Simulation summary

Q: What does r²SCAN+rVV10 give for the reaction O-H* + SiMe3(NMe2) → O-SiMe3* + HNMe2 (first ligand exchange) on hydroxylated monoclinic ZrO2(-111), with 2.3 terminal OH, 2.3 bridging OH and 2.3 H2O per nm² (lateral cell size 1.33 nm²) (remark: this method missed its lab check on barriers)?
A: The barrier height ΔE‡ referenced to the adsorbed reactant state is 0.54 eV, the saddle-point energy relative to the reactant asymptote is -0.28 eV, the E(TS) − E(adsorbed products) is 1.08 eV and the overall energy barrier including desorption (largest rise from any state to a subsequent one) is 0.65 eV.

Q: What does RPBE//r²SCAN+rVV10 give for the etch step (*Si)GeF3 + HF(g) → *SiH + GeF4(g) (HF breaking the last Ge-Si back bond; once the site has reacted with 2 F2) on Si0.5Ge0.5(100)-(2×1) slab with every dimer atom bonded to a single F (Ge site with initial d(Ge–F) = 1.70, 1.74, 1.75 Å and d(Ge–Si) = 2.38 Å, 1.22 nm² supercell) (remark: r2SCAN+rVV10 missed its lab check on barriers; one random arrangement of the alloy)?
A: The intrinsic barrier from the adsorbed state is 1.93 eV, the saddle-point energy relative to the separated reactants is 2.03 eV, the reverse reaction barrier with the products still adsorbed is 2.54 eV and the overall barrier including desorption (largest rise from any state to a later one) is 2.03 eV.

Task: estimate the ωB97M-V//r²SCAN+rVV10 with a CCSD(T) cluster correction result for the etch step (*Si)Ge(OH)3 + H2O(g) → *SiH + Ge(OH)4(g) (H2O breaking the last Ge-Si back bond) on Si(111), with one H on each top Si atom (1.15 nm² cell) (remark: r2SCAN+rVV10 missed its lab check on barriers).
Answer: intrinsic barrier from the adsorbed state 2.17 eV, saddle-point energy relative to the separated reactants 1.72 eV and reverse reaction barrier with the products still adsorbed 1.76 eV

Q: What does r²SCAN+rVV10 give for the reaction OH* + FC6H4NH2 → C6H5FN* + H2O on methylated a-SiO2 slab modeling SiOCH, bearing 2.8 Si-CH3 groups and 1.4 OH groups per nm² (slab cell with a surface area of 1.45 nm²) (remark: this method missed its lab check on barriers; one patch of a glass that a learned potential made; the slab may have a lower form)?
A: The transition-state energy relative to the adsorbed state is 1.80 eV and the ΔE‡ relative to the separated reactants is 0.86 eV.

Task: estimate the HSE06-D3(BJ)//r²SCAN+rVV10 result for the etch step (*N)2(*NH)SiF + HCl(g) → (*N)2SiClF···*NH2 (HCl adding across the Si-N back bond (to *NH)) on β-Si3N4(0001) with 6.0 F and 6.0 NH per nm² (1.50 nm² cell) (remark: r2SCAN+rVV10 missed its lab check on barriers).
Answer: ΔE‡ relative to the adsorbed reactants 1.33 eV, saddle-point energy relative to the separated-reactant asymptote 1.05 eV, reverse activation energy 0.25 eV and overall activation energy (maximum energy increase from any state to any subsequent state) 1.33 eV

Task: estimate the r²SCAN+rVV10 result for the etch step CCl4(g) → CCl3 (near the surface, with no covalent bond to it) + Cl (on 1 Ti), where the CCl3 is held as a cation (CCl4 breaking its C-Cl bond) on bare anatase TiO2(101) (A = 1.16 nm² per surface cell) (remark: not checked against measurements; the saddle may be that of another motion).
Answer: intrinsic barrier from the adsorbed state 1.23 eV, saddle-point energy relative to the separated reactants 0.63 eV, reverse activation energy 0.16 eV and overall energy barrier (largest energy rise from any state to any later state) 1.23 eV

Q: What does optB88-vdW//r²SCAN+rVV10 give for the reaction AsH3 → AsH2* + H* (with the H going to the surface's O) on amorphous Al2O3 with 7.2 OH/nm² (slab cell with a surface area of 1.11 nm²) (remark: r2SCAN+rVV10 missed its lab check on barriers; a lower path may exist; one patch of a glass that a learned potential made; the slab has a lower form)?
A: The transition-state energy relative to the adsorbed state is 1.33 eV and the ΔE‡ relative to the separated reactants is 0.91 eV.

Task: estimate the rev-vdW-DF2 on r²SCAN+rVV10 geometries result for the reaction Hf-N + H2O → Hf-OH + H-N of one molecule with one Hf-N bond in vitreous Hf2Si2O5N2 (one typical site, bond length 2.08 Å, attacked Hf bound to 5 O and 2 N, leaving N bound to 1 Si and 2 Hf with angles of 106° and 122° to that bond) (remark: barely checked against measurements; a learned potential made the glass; other bonds change too; probably about 0.2 eV too low, to judge by coupled cluster on molecules; the search is unsure in glasses with a metal; includes the molecule's move from another atom, where it may react more easily; the attacked bond doesn't fully break).
Answer: ΔE‡ relative to the molecule's lowest minimum beside the bond 1.61 eV

Q: What does rev-vdW-DF2//r²SCAN+rVV10 give for the reaction HfCl4 → HfCl3* + Cl* on wurtzite CoO(0001) with 5.7 bridging OH per nm² (a model of cobalt's native oxide) (1.40 nm² cell) (remark: r2SCAN+rVV10 missed its lab check on barriers; includes a rearrangement of the surface; this method nearly closes the oxide's gap)?
A: The transition-state energy relative to the adsorbed state is 0.34 eV.

Q: What does RPBE//r²SCAN+rVV10 give for the reaction Ti(NMe2)4 → Ti(NMe2)3* + NMe2* (dissociative adsorption) on clean Ru(0001) (lateral cell area of 1.01 nm²) (remark: r2SCAN+rVV10 missed its lab check on barriers)?
A: The forward reaction barrier from the adsorbed state is 0.80 eV, the ΔETS with reactants at infinite separation as reference is 1.35 eV, the reverse activation energy is 0.21 eV and the overall activation energy, largest rise from any state to a later one is 1.35 eV.

Task: estimate the HSE06-D3(BJ)//r²SCAN+rVV10 result for the reaction OH* + EtOH → OEt* + H2O (EtOH = ethanol) on amorphous HfO2 with 6.7 OH/nm² (slab cell with a surface area of 1.19 nm²) (remark: r2SCAN+rVV10 missed its lab check on barriers; one patch of a glass that a learned potential made).
Answer: transition-state energy relative to the adsorbed state 0.59 eV and ΔE‡ relative to the separated reactants -0.58 eV

Q: What does r²SCAN+rVV10 give for the reaction iPrOH → OiPr* + H* (by O-H scission, with the H going to the surface's N; iPrOH = isopropanol) on bare TiN(100) (1.16 nm² cell) (remark: this method missed its lab check on barriers; its electronic state is in doubt)?
A: The transition-state energy relative to the adsorbed state is 0.36 eV.

Q: What does rev-vdW-DF2 on r²SCAN+rVV10 geometries give for the reaction Ge-O + HF → Ge-F + H-O of one molecule with one Ge-O bond in amorphous GeO2 (at one 1.76 Å bond picked for a low transition state, with the attacked Ge bonded to 4 O, and the leaving O to 2 Ge at an angle of 110° to the bond) (remark: barely checked against measurements; a learned potential made the glass; other bonds change too; probably about 0.2 eV too low, to judge by coupled cluster on molecules; the attacked bond doesn't fully break)?
A: The ΔE‡ relative to the molecule's lowest minimum beside the bond is 0.64 eV.

Task: estimate the RPBE//r²SCAN+rVV10 result for the reaction Cl* + H* → HCl(g) (recombinative desorption) at two bonded surface atoms (Ge-Cl and Sn-H) on otherwise H-covered Ge(110) (1.36 nm² cell) (remark: r2SCAN+rVV10 missed its lab check on barriers).
Answer: activation energy 1.54 eV and reverse activation barrier measured from the adsorbed final state 0.53 eV

Task: estimate the PBE0-D3(BJ) on r²SCAN+rVV10 geometries result for the reaction Si-O + H2O → Si-OH + H-O of one molecule with one Si-O bond in vitreous Zn2SiO4 (bond with min. ETS among those tested) (remark: barely checked against measurements; a learned potential made the glass; probably about 0.2 eV too low, to judge by coupled cluster on molecules; the search is unsure in glasses with a metal; the molecule may have easier ways to react; includes the molecule's move from another atom, where it may react more easily).
Answer: ΔE‡ relative to the molecule's lowest minimum beside the bond 0.83 eV

Task: estimate the r²SCAN+rVV10 result for the reaction Ga(CH3)3(g) → Ga(CH3)2* + CH3* (dissociative adsorption; Ga(CH3)2 goes to the N atom and CH3 to the Ga atom) at two bonded surface atoms (bare Ga and bare N) on clean (11-20)-oriented GaN surface (lateral cell area of 1.14 nm²) (remark: this method missed its lab check on barriers; a lower path may exist; no saddle was found).
Answer: activation barrier from the start of the path 0.00 eV

Task: estimate the r²SCAN+rVV10 result for the reaction SiH2Cl* + H* → SiH2* + HCl(g) (elimination from an adsorbed fragment; the group's Cl leaves with the other site's H, and its Si atom bonds to that site) at two neighbouring atoms of a step's edge (C-SiH2Cl and C-H) on otherwise H-covered 4H-SiC(0001) with bilayer steps (2.62 nm² cell) (remark: not checked against measurements; a higher saddle may lie on the way; the reference surface relaxed to a lower form; the saddle covers only part of the step).
Answer: activation energy 3.42 eV and reverse activation barrier measured from the adsorbed final state 0.33 eV

Q: What does rev-vdW-DF2//r²SCAN+rVV10 give for the reaction [C6H5O]* + MoCl5 → Cl* + [C6H5O]MoCl4* at a full inhibitor layer of phenol (bound by phenol → C6H5O* + ½ H2; 2.6 per nm²) on clean Mo(110) (slab cell with a surface area of 1.54 nm²) (remark: not checked against measurements; the adsorbed precursor is ionized, so this holds only at about one per cell)?
A: The transition-state energy relative to the adsorbed state is 0.86 eV.

Q: What does HSE06-D3(BJ)//r²SCAN+rVV10 give for the reaction B2H6 → B2H5* + H* on Ge(100)-p(2×2) (bare surface, buckled dimers) (slab cell with a surface area of 1.28 nm²) (remark: r2SCAN+rVV10 missed its lab check on barriers; a lower path may exist; other bonds change too)?
A: The transition-state energy relative to the adsorbed state is 0.64 eV and the ΔE‡ relative to the separated reactants is 0.18 eV.

Q: What does optB88-vdW//r²SCAN+rVV10 give for the reaction N-H* + MoCl5 → N-MoCl4* + HCl on AlN(0001) surface terminated by NH2 on three quarters of the top Al and by NH3 on the remaining quarter (slab cell with a surface area of 1.00 nm²) (remark: r2SCAN+rVV10 missed its lab check on barriers; a lower path may exist; a proton moves first, over the path's highest saddle; includes a surface proton's move; other bonds change too; the polar slab has an unscreened field)?
A: The transition-state energy relative to the adsorbed state is 0.62 eV.

Task: estimate the PBE0-D3(BJ) on r²SCAN+rVV10 geometries result for the reaction Al-O + H2O → Al-OH + H-O of one molecule with one Al-O bond in vitreous Al2SiO5 (single typical site: bond length 1.81 Å, Al under attack with 4 O neighbors, departing O with 3 Al neighbors and angles to the bond of 110° and 115°) (remark: barely checked against measurements; a learned potential made the glass; other bonds change too; probably about 0.2 eV too low, to judge by coupled cluster on molecules; the search is unsure in glasses with a metal; includes the molecule's move from another atom, where it may react more easily; the attacked bond doesn't fully break).
Answer: ΔE‡ relative to the molecule's lowest minimum beside the bond 2.22 eV

Task: estimate the HSE06-D3(BJ)//r²SCAN+rVV10 result for the reaction H* + H* → H2(g) (recombinative desorption) at the two atoms of one dimer (Si-H and Si-H) on hydrogen-covered silicon (001)-2×1 surface with a single arsenic atom in the nearest like top-layer site without a bond to the reaction site (As without H, 2.36 nm² supercell) (remark: r2SCAN+rVV10 missed its lab check on barriers).
Answer: activation energy 2.64 eV and reverse activation barrier measured from the adsorbed final state 0.53 eV

Q: What does rev-vdW-DF2//r²SCAN+rVV10 give for the ligand transfer F* + SiCl2(CH3)2 → Cl* + SiFCl(CH3)2, which hands Cl to a top Ga atom (originally bonded to 5 F) on GaF3(01-12), fivefold site (A = 2.01 nm² per surface cell) (remark: r2SCAN+rVV10 missed its lab check on barriers)?
A: The intrinsic barrier from the adsorbed state is 0.48 eV, the saddle-point energy relative to the separated reactants is -0.42 eV and the reverse reaction barrier with the products still adsorbed is 0.88 eV.